Computed values

Hg3Zn4Te7 (#1), substitutional gallium on the zinc site (site 2 of 4), 1 in 8 by HSE06 (remark: doubtful: it includes the strain energy of another functional's geometry) => substitution energy E_sub 1.2 eV
BaTiP2S8 (#147), neutral copper in an interstitial position, 36-atom cell by r2SCAN => largest displacement of a host atom 0.132 angstrom
CsGaBr4 (Pnma), (100) surface, 12.2 Å film by HSE12 => ionization potential (IP) 7.8 eV
ordered Ta2Se0.5S0.5 (#74) by r2SCAN+D3(BJ) => average volume per atom 18 Å3/atom
HfVZrCrN4 (Pmm2) by r2SCAN => mean density of states in a window of roughly ±0.4 eV centred on E_F 0.283 states/eV per atom, degree of spin polarisation around E_F 13.49 %, polycrystalline shear modulus in the Voigt-Reuss-Hill approximation 162.5 GPa, Hill Young's modulus E_H 396.4 GPa, largest atomic spin magnetic moment 2.550 Bohr magnetons, Poisson's ratio (Voigt–Reuss–Hill average) 0.220
Nb5Fe(1 0 0) slab (#65), 4.5 Å film by r2SCAN => theoretical E_gap 0.0 eV
Au2AgCuIn (#160) by PET-MAD-S 1.6 (machine-learned potential) => K_0 100 GPa
Fe2HfSi2(0 1 0) slab (#57), 13.9 Å film by PBEsol (remark: doubtful) => mean density of states in a window of roughly ±0.2 eV centred on E_F 0.605 states/eV per atom, degree of spin polarisation around E_F -2.42 %, largest atomic spin magnetic moment 1.331 Bohr magnetons
Ag3MnF7, (010)-oriented film, about 11 Å thick (on the ordered crystal's own axes), with Na for the outermost Ag by vdW-DF2 => net magnetic moment μ 0.3 μ_B/atom
SrCdSbBr (R-3m), Se substituting for Sb, 1 in 8 by r2SCAN+D3(BJ) => lattice parameter a 4.777 angstrom, c lattice constant 38.31 angstrom, average nearest-neighbor distance at the 7-coordinate dopant site 3.097 angstrom, per-atom volume change ΔV/V_0 -0.838 %
Cr (Im-3m), (311) surface, 3.8 Å film by PBEsol (remark: doubtful) => mean nearest-neighbor separation 2.067 angstrom, geometric slab thickness excluding atomic radii 2.810 angstrom, minimum interatomic distance 2.015 angstrom
FePtCu2 (P4mm), (110) surface, 7.6 Å film by MACE-MPA-0 (machine-learned potential) => surface energy γ 1.7 J/m^2
Mg3YZn3(0001) slab (#176), 4.5 Å film by PBEsol (remark: doubtful) => mean density of states in a window of roughly ±0.2 eV centred on E_F 0.573 states/eV per atom
Fe2ZnAl (#139) by r2SCAN => mean density of states in a window of roughly ±0.4 eV centred on E_F 0.565 states/eV per atom, degree of spin polarisation around E_F -41.58 %, largest atomic spin magnetic moment 2.485 Bohr magnetons
Hg4MgSe4Te (#44) by SOGGA11 => average volume per atom 33 Å3/atom
Y10Ga3As3 (P-62m), neutral Ga-on-Y antisite (8-fold site), 32-atom cell, from the pure elements by r2SCAN => formation energy E_f 0.9 eV
IrNiCu2Al4 (#35), substitutional platinum on the iridium site, 1 in 4 by HSE06 => mean density of states in a window of roughly ±0.4 eV centred on E_F 0.216 states/eV per atom
Hf2PtGe2(0 1 0) slab (#12), 8.1 Å film by r2SCAN => surface energy γ 1.9 J/m^2
Pt2Au, (0001)-oriented film, about 14 Å thick ({111} on the underlying cubic axes), with Pd for the outermost Pt by r2SCAN => mean density of states in a window of roughly ±0.2 eV centred on E_F 0.931 states/eV per atom
MgHf4Zr5 (#123) by MACE-MPA-0 (machine-learned potential) => polycrystalline shear modulus in the Voigt-Reuss-Hill approximation 30.25 GPa, Hill Young's modulus E_H 80.42 GPa, C11 140.5 GPa, C12 36.63 GPa, C13 67.97 GPa, C33 86.75 GPa
Sr2ZnPAs (Cmc21), (110) surface, 8.2 Å film by HSE06 => E_vac − E_CBM 1.7 eV
TiSnPt2Se8 (#8) by mBEEF (remark: doubtful: it includes the strain energy of another functional's geometry) => formation energy from the elements -0.6 eV/atom
HfNi4Au (#216), substitutional palladium on the nickel site, 1 in 16 by HSE03 => mean density of states in a window of roughly ±0.4 eV centred on E_F 0.472 states/eV per atom
InNbO3 (#148), free-standing 2D crystal, 1 layer by LDA (remark: doubtful: it includes the strain energy of another functional's geometry) => formation energy from the elements -2.4 eV/atom